Calculated properties

(102) gamma-B surface by r2SCAN meta-GGA → surface formation energy 2.58 J/m2
(101) C2 F4 surface in P2_1/c by r²SCAN+rVV10 → surface formation energy 0.14 J/m2
ordered CdTe0.2S0.8 in I-4m2 by r²SCAN+rVV10 → r2SCAN phonon thermal conductivity in the a direction at room temperature from Boltzmann transport theory 3.99 W/(m·K), lattice thermal conductivity along the b axis at room temperature (BTE, r2SCAN) 3.99 W/(m·K), lattice thermal conductivity κ_L in the c direction at room temperature from the phonon BTE with the r2SCAN functional 2.46 W/(m·K), MFP below which phonons contribute 50% of κ_lat at room temperature (r²SCAN, BTE) 29.8 nm, average LTC at room temperature excluding isotope scattering, from r2SCAN Boltzmann transport calculations 3.55 W/(m·K), Γ_4ph/Γ_total of heat-carrying phonons (r2SCAN+vdW, 300 K) 28.9 %
Cr1 O6 Pd1 Sb1 in P4_2nm by Boltzmann equation in r²SCAN+U (remark: without scattering by spins) → ratio of κ_ph along the most conductive direction to that along the least conductive (300 K, Boltzmann equation, r²SCAN+U) 1.47, lowest directional κ_L at room temperature (r2SCAN+U, phonon BTE) 25.15 W/(m·K), average lattice thermal conductivity at room temperature (r2SCAN+U) 29.1 W/(m·K)